- bcc Mo Σ3 (112)[11̄0] symmetric tilt grain boundary containing Cu solute, one segregated atom for every 0.73 nm² of boundary: r2SCAN meta-GGA (remark: only its sign was checked against measurements) Rice-Wang change in cleavage work per impurity atom (negative when embrittling), impurity left in place on cleavage -0.76 eV, areal change in separation energy caused by the solute, with no solute rearrangement to other sites on the fracture surface -0.17 J/m^2
- hcp Ru (101̄2)[12̄10] symmetric tilt grain boundary containing N, one segregated atom for every 0.69 nm² of boundary: DFT (PBEsol) (remark: only its sign in r2SCAN was checked against measurements) Rice-Wang change in cleavage work per impurity atom (negative when embrittling), impurity left in place on cleavage -1.27 eV
- oxygen at a Σ = 27 (115)[11̄0] symmetrical tilt boundary in an fcc copper bicrystal, one segregated atom for every 1.00 nm² of boundary: r2SCAN meta-GGA (remark: only its sign was checked against measurements) Rice-Wang strengthening energy per solute atom (positive = strengthening, negative = embrittling), solute in its most stable site on either fracture surface -1.51 eV, ΔW_sep per unit area with the solute on its preferred fracture surface, at the most stable site -0.24 J/m^2
- S substituting for W at the (211) twin boundary in C11b WSi2, one solute atom per 0.85 nm²: DFT (PBEsol) (remark: not checked against measurements) Rice-Wang change in cleavage work per impurity atom (negative when embrittling), impurity left in place on cleavage -2.62 eV
- B solute at the fcc Rh Σ5 (001) twist grain boundary, one segregated atom for every 0.72 nm² of boundary: RPBE (remark: only its sign in r2SCAN was checked against measurements) Rice-Wang strengthening energy per solute atom (positive = strengthening, negative = embrittling), solute in its most stable site on either fracture surface -0.17 eV
- titanium solute at the Σ11[11̄0](113) symmetrical tilt grain boundary in face-centered cubic iridium, one segregated atom for every 0.86 nm² of boundary: DFT (PBEsol) (remark: only its sign in r2SCAN was checked against measurements) Rice-Wang strengthening energy per solute atom (positive = strengthening, negative = embrittling), solute in its most stable site on either fracture surface -0.12 eV